Computed values

[r²SCAN+rVV10] O7Te3Tl2 (space group P-1, No. 2): average volume per atom = 17.6 Å3/atom
[DFT (r2SCAN)] Cu2Mg2O3 (space group Pmm2): average volume per atom = 10.1 Å3/atom